## zinc-blende ZnS, Hf incorporated on the Zn sublattice (Hf_Zn)
HSE06 results
spectral width of the emission at T = 300 K (h⁺ capture, initial q = +1): 0.34 eV

## InAl3As4 in P-43m, Cu on Al's site, an ordered alloy
HSE06 results
remark: this method missed its lab check on levels
emission FWHM at 300 K for electron capture in charge state -1: 0.22 eV

## ordered Ga0.875Al0.125As in F-43m, No. 216, P incorporated on the Al sublattice (P_Al), ordered alloy
DD-RSH-CAM results
emission FWHM at 300 K for electron capture in charge state +2: 0.23 eV

## ordered Ga0.125Al0.875N in Cm, No. 8, Sr incorporated on the Ga sublattice (Sr_Ga), ordered alloy
DD-RSH-CAM results
remark: a lower state may be missing; this method missed its lab check on levels
emission FWHM at 300 K for electron capture in charge state 0: 0.63 eV